Q: What does r2SCAN meta-GGA give for the Σ53 (6-41)[11-2] symmetric tilt grain boundary in diamond-cubic Si (remark: not checked against measurements; may depend on the cell's size)?
A: The σ_GB (grain boundary energy) is 0.552 J/m² and the grain boundary excess volume per unit area is 0.06 angstrom.

Task: estimate the RPBE result for [1-210] symmetric tilt grain boundary with (30-32) boundary plane in hcp Ru (remark: the same calculation in r2SCAN missed its lab check).
Answer: σ_GB (grain boundary energy) 1.530 J/m²

Q: What does DFT (PBEsol) give for the Σ59 (7-13)[11-2] symmetric tilt grain boundary in rock-salt HfN (remark: not checked against measurements)?
A: The σ_GB (grain boundary energy) is 2.284 J/m².

Task: estimate the DFT (PBEsol) result for the [010]-axis (201) symmetric tilt GB in rutile-structured SnO2 (remark: not checked against measurements; may depend on the cell's size).
Answer: σ_GB (grain boundary energy) 1.742 J/m²

Q: What does DFT (PBEsol) give for the Σ43 (335)[1-10] symmetric tilt grain boundary in rock-salt TiC (remark: not checked against measurements)?
A: The σ_GB (grain boundary energy) is 1.938 J/m².

Task: estimate the r2SCAN meta-GGA result for the Σ13 (510)[001] symmetric tilt grain boundary in CsCl-type NiAl (remark: not checked against measurements).
Answer: grain boundary formation energy 1.153 J/m² and interfacial excess volume per unit area 0.30 angstrom

Task: estimate the r2SCAN meta-GGA result for the (433) twin boundary in C11b WSi2 (remark: not checked against measurements).
Answer: grain boundary formation energy 1.851 J/m² and interfacial excess volume per unit area 0.25 angstrom

Q: What does RPBE give for the Σ99 (7 7 10)[1-10] symmetric tilt grain boundary in bcc Ta (remark: the same calculation in r2SCAN missed its lab check; may depend on the cell's size)?
A: The σ_GB (grain boundary energy) is 1.202 J/m².

Task: estimate the DFT (PBEsol) result for the asymmetric 44.4° grain boundary (1 -11 5)/(-1 -1 1) (Σ21) in CsCl-type RhAl (remark: not checked against measurements).
Answer: grain boundary formation energy 1.64 J/m²

Task: estimate the r2SCAN meta-GGA result for the [010]-axis (401) symmetric tilt GB in rutile-structured TiO2 (remark: not checked against measurements; may depend on the cell's size; a lower structure may exist; the boundary is a wide layer).
Answer: σ_GB (grain boundary energy) 1.057 J/m² and grain boundary excess volume per unit area 0.52 angstrom

Q: What does r2SCAN meta-GGA give for the Σ29 (423)[11-2] symmetric tilt grain boundary in fcc Cu (remark: this method missed its lab check)?
A: The grain boundary formation energy is 0.962 J/m² and the interfacial excess volume per unit area is 0.26 angstrom.

Q: What does r2SCAN meta-GGA give for the (410) symmetrical tilt boundary (Σ = 17, [001] axis) in f.c.c. Ir (remark: this method missed its lab check)?
A: The grain boundary formation energy is 1.995 J/m² and the interfacial excess volume per unit area is 0.40 angstrom.

Q: What does DFT (PBEsol) give for the Σ11(113)[1-10] symmetric tilt boundary in an fcc Ag bicrystal (remark: the same calculation in r2SCAN missed its lab check; sensitive to the k-points)?
A: The σ_GB (grain boundary energy) is 0.221 J/m².

Task: estimate the RPBE result for the Σ41 (540)[001] symmetric tilt grain boundary in bcc W (remark: the same calculation in r2SCAN missed its lab check).
Answer: σ_GB (grain boundary energy) 1.745 J/m²

Q: What does RPBE give for the (552)[1-10] symmetric tilt grain boundary in β-Sn (remark: the same calculation in r2SCAN missed its lab check; may depend on the cell's size; the boundary is a wide layer)?
A: The σ_GB (grain boundary energy) is 0.199 J/m².

Task: estimate the DFT (PBEsol) result for the β-Ga2O3 (112) twin boundary (remark: not checked against measurements).
Answer: σ_GB (grain boundary energy) 1.293 J/m²

Task: estimate the DFT (PBEsol) result for the asymmetric (-1 0 1)/(0 0 -1) interface between MnP-type NiSi grains misoriented by 47° (remark: not checked against measurements; may depend on the cell's size).
Answer: grain boundary formation energy 0.76 J/m²

Task: estimate the RPBE result for the C11b-phase MoSi2 bicrystal boundary of symmetric tilt type, with grain boundary plane (112) and rotation axis [1-10] (remark: not checked against measurements).
Answer: σ_GB (grain boundary energy) 1.503 J/m²

Task: estimate the DFT (PBEsol) result for the Σ19 (331) twin boundary in B20 CoSi (remark: not checked against measurements; the boundary was relaxed in a higher electronic state).
Answer: σ_GB (grain boundary energy) 1.634 J/m²

Q: What does DFT (PBEsol) give for the asymmetric 96° grain boundary (1 -13 4)/(-1 5 5) in C49 ZrSi2 (remark: not checked against measurements)?
A: The grain boundary formation energy is 1.01 J/m².

Task: estimate the DFT (PBEsol) result for the asymmetric 48.9° grain boundary (1 -4 0)/(-10 -2 7) (Σ51) in L12 Al3Lu (remark: not checked against measurements).
Answer: grain boundary formation energy 1.05 J/m²

Q: What does RPBE give for the asymmetric (1 0 1)/(-5 -1 -2) interface between Os2Al3-type Ru2Al3 grains misoriented by 70° (remark: not checked against measurements)?
A: The grain boundary formation energy is 1.31 J/m².

Task: estimate the RPBE result for the (11-22)[1-100] symmetric tilt grain boundary in hcp Hf (remark: the same calculation in r2SCAN missed its lab check; the boundary is a wide layer).
Answer: σ_GB (grain boundary energy) 0.394 J/m²

Q: What does DFT (PBEsol) give for the (113) TB in C54 TiSi2 (a < b < c) (remark: not checked against measurements)?
A: The σ_GB (grain boundary energy) is 1.416 J/m².

Q: What does RPBE give for the Σ33 (441)[1-10] symmetric tilt grain boundary in fcc Au (remark: the same calculation in r2SCAN missed its lab check)?
A: The σ_GB (grain boundary energy) is 0.301 J/m².

Task: estimate the DFT (PBEsol) result for the (42-61) twin interface in WC with the WC-type structure (remark: not checked against measurements; a lower structure may exist).
Answer: σ_GB (grain boundary energy) 4.175 J/m²

Q: What does RPBE give for the (11-21)[1-100] symmetric tilt grain boundary in AlB2-type TiB2 (remark: not checked against measurements)?
A: The σ_GB (grain boundary energy) is 2.509 J/m².

Q: What does RPBE give for the Σ73 (830)[001] symmetric tilt grain boundary in fcc Rh (remark: the same calculation in r2SCAN missed its lab check)?
A: The σ_GB (grain boundary energy) is 1.446 J/m².

Q: What does RPBE give for the Σ37 (743)[-111] symmetric tilt grain boundary in bcc Nb (remark: the same calculation in r2SCAN missed its lab check; may depend on the cell's size)?
A: The σ_GB (grain boundary energy) is 0.680 J/m².

Task: estimate the r2SCAN meta-GGA result for the Σ43 (335)[1-10] symmetric tilt grain boundary in CsCl-type RuAl (remark: not checked against measurements).
Answer: grain boundary formation energy 1.422 J/m² and interfacial excess volume per unit area 0.26 angstrom

Q: What does r2SCAN meta-GGA give for the Σ83 (119)[1-10] symmetric tilt grain boundary in rock-salt MgO (remark: not checked against measurements)?
A: The σ_GB (grain boundary energy) is 2.058 J/m² and the grain boundary excess volume per unit area is 1.07 angstrom.

Task: estimate the RPBE result for the (11-26) twin boundary in WC-type MoP (remark: not checked against measurements).
Answer: σ_GB (grain boundary energy) 1.746 J/m²